DFT results

With r²SCAN, we obtain for ordered Sn0.25Ge0.75O2 in #12 (uniaxial ε_[100] = +2%, ε⊥ = 0) a harmonic mean of the directional hole effective masses of 1.410 m0, a ΔE vs. the undeformed cell of 3.156 meV per atom and a σ (uniaxial, tension positive) of 5.612 GPa.
With r2SCAN+D3(BJ), we obtain for In3GaSe3S in #8 a harmonic mean of the directional hole effective masses of 0.276 m0.